{"formula": "Ba₂Cu₂HfS₅", "sg": "C2/m, monoclinic", "xc": "DFT-r2SCAN", "strongest infrared line [cm-1]": 120, "strongest infrared line's intensity [km/mol]": 971, "total infrared intensity [km/mol]": 3588, "highest polar longitudinal frequency [cm-1]": 337}
{"formula": "Sr₂CuO₂F", "sg": "R3̄m, rhombohedral", "xc": "DFT-r2SCAN", "strongest infrared line [cm-1]": 375, "strongest infrared line's intensity [km/mol]": 811, "total infrared intensity [km/mol]": 1913, "highest polar longitudinal frequency [cm-1]": 694}
{"formula": "LiTa₃O₈", "sg": "C2/c, monoclinic", "xc": "DFT-r2SCAN", "strongest infrared line [cm-1]": 594, "strongest infrared line's intensity [km/mol]": 3178, "total infrared intensity [km/mol]": 17689, "highest polar longitudinal frequency [cm-1]": 908}
{"formula": "Ca₄AsNSe", "sg": "I4mm, tetragonal", "xc": "DFT-r2SCAN", "strongest infrared line [cm-1]": 439, "strongest infrared line's intensity [km/mol]": 2362, "total infrared intensity [km/mol]": 5258, "highest polar longitudinal frequency [cm-1]": 507}
{"formula": "AuAsO₄", "sg": "C2/c, monoclinic", "xc": "DFT-r2SCAN", "strongest infrared line [cm-1]": 757, "strongest infrared line's intensity [km/mol]": 1046, "total infrared intensity [km/mol]": 3642, "highest polar longitudinal frequency [cm-1]": 877}
{"formula": "RbAuCl₄", "sg": "C2/c, monoclinic", "xc": "r2SCAN+rVV10 and r2SCAN", "strongest infrared line [cm-1]": 348, "strongest infrared line's intensity [km/mol]": 105, "total infrared intensity [km/mol]": 307, "highest polar longitudinal frequency [cm-1]": 361}
{"formula": "NiV2Te2O10", "sg": "P-1", "xc": "r2SCAN+U and HSE06", "strongest infrared line [cm-1]": 288, "strongest infrared line's intensity [km/mol]": 2573, "total infrared intensity [km/mol]": 18438, "highest polar longitudinal frequency [cm-1]": 942}
{"formula": "Gd₂OS₂", "sg": "P2₁/c, monoclinic", "xc": "r2SCAN and HSE06", "strongest infrared line [cm-1]": 197, "strongest infrared line's intensity [km/mol]": 455, "total infrared intensity [km/mol]": 3404, "highest polar longitudinal frequency [cm-1]": 480}
{"formula": "Mn3WO6", "sg": "R-3", "xc": "r2SCAN+U and HSE06", "strongest infrared line [cm-1]": 555, "strongest infrared line's intensity [km/mol]": 2259, "total infrared intensity [km/mol]": 10895, "highest polar longitudinal frequency [cm-1]": 744}
{"formula": "CoAuF6", "sg": "P-1", "xc": "r2SCAN+U+rVV10 and HSE06", "strongest infrared line [cm-1]": 680, "strongest infrared line's intensity [km/mol]": 541, "total infrared intensity [km/mol]": 2124, "highest polar longitudinal frequency [cm-1]": 749}
{"formula": "Zr₂FePtSb₂", "sg": "I4̄2d, tetragonal", "xc": "DFT-r2SCAN", "strongest infrared line [cm-1]": 247, "strongest infrared line's intensity [km/mol]": 1640, "total infrared intensity [km/mol]": 3423, "highest polar longitudinal frequency [cm-1]": 289}
{"formula": "SnS", "sg": "P-1", "xc": "r2SCAN+rVV10 and r2SCAN", "strongest infrared line [cm-1]": 102, "strongest infrared line's intensity [km/mol]": 370, "total infrared intensity [km/mol]": 1650, "highest polar longitudinal frequency [cm-1]": 292}
{"formula": "Bi₂GeO₅", "sg": "Cmc2₁, orthorhombic", "xc": "DFT-r2SCAN", "strongest infrared line [cm-1]": 263, "strongest infrared line's intensity [km/mol]": 1216, "total infrared intensity [km/mol]": 7448, "highest polar longitudinal frequency [cm-1]": 861}
{"formula": "CaMn₂P₂", "sg": "P3̄m1, trigonal", "xc": "r2SCAN and PBEsol+U", "strongest infrared line [cm-1]": 303, "strongest infrared line's intensity [km/mol]": 1037, "total infrared intensity [km/mol]": 1919, "highest polar longitudinal frequency [cm-1]": 346}
{"formula": "aluminogermanate sodalite Li₄Al₃Ge₃O₁₂Cl", "xc": "DFT-r2SCAN", "strongest infrared line [cm-1]": 815, "strongest infrared line's intensity [km/mol]": 5266, "total infrared intensity [km/mol]": 12062, "highest polar longitudinal frequency [cm-1]": 908}
{"formula": "MnSb₂F₁₂", "sg": "P1̄, triclinic", "xc": "PBEsol+U", "strongest infrared line [cm-1]": 551, "strongest infrared line's intensity [km/mol]": 407, "total infrared intensity [km/mol]": 2808, "highest polar longitudinal frequency [cm-1]": 693}